HSE06 on r²SCAN geometries gives an H atom (of a hydroxyl; nearest O at 0.974 and 2.15 Å; its O has Ga at 1.94 Å (which has 4 O), Zn at 2.11 Å (4 O), Zn at 2.14 Å (4 O)) at interstitial H (charge +1; as a hydroxyl; nearest metals Ga at 2.4 Å, Zn at 2.5 Å, Zn at 2.6 Å, Ga at 2.8 Å and Ga at 3.1 Å) in amorphous gallium zinc oxide with an atomic Ga:Zn ratio of 2:1 (remark: such values missed their lab check, which had only other elements; a learned potential made the glass) a NQCC C_Q for ²H of 0.275 MHz and a η (EFG) of 0.01.